Q: What does r2SCAN meta-GGA give for orthorhombic CeRhGa [#62] (remark: the magnetic order is undecided)?
A: The highest magnetic moment on any atom is 0.82 μ_B, the saturation magnetization is 0.18 T, the magnitude of the spin polarisation P at the Fermi energy is 55 % and the lowest energy among non-FM spin configurations, referenced to FM is 2 meV per magnetic atom.

Task: estimate the r2SCAN meta-GGA result for Y2C2S [C2/c].
Answer: net spin moment 0.0 μB per atom

Q: What does r2SCAN meta-GGA give for CdZn2Se3 [Cc] (temperature: 300, carriers: electrons, doping: 19)?
A: The ratio of the maximum n-type power factor along the best axis to the worst-axis power factor at the same carrier concentration (AMSET, 300 K) is 1.0, the maximum figure of merit zT under electron doping at 300 K using an assumed lattice thermal conductivity is 0.14, the electron DP constant is 5.5 eV and the ε$_{∞}$ used in AMSET is 6.5.

Task: estimate the r2SCAN meta-GGA result for the monoclinic Mn$_{2}$Ga$_{2}$Sn (20-1) surface [#12] (remark: perhaps lowered by a distortion).
Answer: surface energy per unit area 0.8 J/m^2

Task: estimate the r2SCAN meta-GGA result for tetragonal InPS$_{4}$ [#82].
Answer: ΔH$_{f}$ -0.5 eV per atom

Task: estimate the r2SCAN meta-GGA result for monoclinic Sr$_{3}$LaCr$_{2}$Mo$_{2}$O$_{12}$ [#6].
Answer: ΔH$_{f}$ -2.8 eV per atom

Q: What does r2SCAN meta-GGA give for the orthorhombic CuInSeS (110) surface [#24]?
A: The surface energy per unit area is 0.5 J/m^2.

Task: estimate the r²SCAN, against HSE06's band edges result for Ag$_\text{i}$ in perovskite LaYO$_{3}$.
Answer: position of the defect's donor level below E$_{CBM}$ 2.23 eV, acceptor energy level E$_{A}$ measured from the top of the valence band 4.08 eV and deepest defect level measured from the nearest band edge 2.23 eV

Task: estimate the HSE06 hybrid DFT result for orthorhombic In$_{2}$Ga$_{3}$P$_{3}$S$_{3}$ [#25].
Answer: net spin moment 0.0 μB per atom

Q: What does r2SCAN meta-GGA give for orthorhombic Ca$_{2}$LaSi$_{4}$ [#71]?
A: The ΔH$_{f}$ is -0.6 eV per atom.

Task: estimate the derived from HSE06, and from the study of doping limits (r²SCAN+rVV10, against HSE06's band edges) result for oldhamite (CaS).
Answer: doping-limit window width 5.38 eV

Q: What does r2SCAN meta-GGA give for Sr2AgO3 [Immm]?
A: The ρ is 5.85 g/cm3, the signed distance to the hull of all other phases (positive above) is -10 meV/atom, the atomisation energy per atom is 4.61 eV per atom and the density of states at the Fermi energy is 0.10 per eV per atom.

Q: What does r2SCAN meta-GGA give for orthorhombic CaMgZn [#38]?
A: The ρ is 3.04 g/cm3, the signed distance to the hull of all other phases (positive above) is 41 meV/atom, the atomisation energy per atom is 1.94 eV per atom and the density of states at the Fermi energy is 0.55 per eV per atom.

Q: What does r²SCANh give for triclinic Ag$_{8}$Al$_{7}$SbO$_{16}$ [#1]?
A: The average volume per atom is 13 Å³ per atom.

Q: What does r2SCAN meta-GGA give for trigonal CdZn$_{3}$O$_{4}$ [#156]?
A: The ΔH$_{f}$ is -1.5 eV per atom.

Q: What does r²SCAN+rVV10 give for NaTiO(AsO4) [P21/c]?
A: The calculated VBM–CBM gap is 3.5 eV.

Q: What does r2SCAN meta-GGA give for orthorhombic LiIrSn$_{2}$ [#63]?
A: The net spin moment is 0.0 μB per atom.

Q: What does RPA on RPBE's orbitals, for r²SCAN+rVV10's lowest face give for MgZr3N4 [I4/mmm]?
A: The surface energy in the random phase approximation is 1.69 J/m^2.

Task: estimate the r2SCAN meta-GGA result for the monoclinic Cu$_{2}$HgSiSe$_{3}$S (001) surface [#8] (remark: may be polar).
Answer: surface energy per unit area 0.8 J/m^2

Task: estimate the r²SCAN (on a learned potential's structures, which DFT didn't relax again where its forces were small, with any size correction from that potential's own relaxations) result for wurtzite-derived Mg2SbN3 [Cmc21] (ion: Cu, by: interstitial, directions: 1).
Answer: lowest energy barrier for long-range migration of interstitial Cu 0.413 eV

Task: estimate the RPBE result for rhombohedral Pd$_{4}$Ag$_{3}$ [#166] (remark: +1.65 eV on another face).
Answer: E$_{ads}$(O) from RPBE 1.45 eV

Task: estimate the r²SCAN+rVV10 result for monoclinic Y$_{7}$Bi$_{4}$ [#12].
Answer: average volume per atom 30 Å³ per atom

Task: estimate the r2SCAN meta-GGA result for hexagonal Sc$_{2}$(SeO$_{3}$)$_{3}$ [#176].
Answer: ΔH$_{f}$ -1.9 eV per atom
As measured, Sc2(SeO3)3 (amorphous) has a formation enthalpy of -660.91 kcal/mol (298 K, solution calorimetry).

Task: estimate the optB86b-vdW result for hexagonal Rb$_{3}$As [#194].
Answer: average volume per atom 42 Å³ per atom